Computed values

Within r2SCAN, Cd2BN2Cl (No. 15) is found to have a calculated electronic band gap of 1.79 eV. Within HSE06, Zn2InPN4 (No. 82) is found to have a calculated Eg^dir of 3.292 eV. GaAl6As5Sb2 (R3m) was studied in PBEsol, where its bulk modulus B equals 65 GPa. Within Stillinger-Weber (force field), HgZn3Se2Te2 (R3m) (remark: without LO-TO splitting) is found to have a top zone-centre optical mode of 311 cm^-1. Al5As3Sb2 (No. 160) was studied in PBEsol, where its calculated electronic band gap equals 0.57 eV. Ag2TaAsO6 (No. 2) was studied in PBEsol, where its ΔEf equals -1.44 eV atom⁻¹. Hf2NbPt (No. 225) was studied in MACE-MPA-0 (machine-learned potential), where its Hill-averaged shear modulus GH equals 78.11 GPa, its Young's modulus (Voigt–Reuss–Hill average) equals 207.8 GPa, its C11 equals 297.1 GPa, its C12 equals 157.0 GPa, its C44 equals 83.97 GPa and its Poisson's ratio from the Hill-averaged bulk and shear moduli equals 0.330. TiTa2Nb3N6 (No. 156) was studied in HSE06, where its near-Fermi-level density of states (DOS, window half-width ≈ 0.4 eV) equals 0.200 states/eV per atom.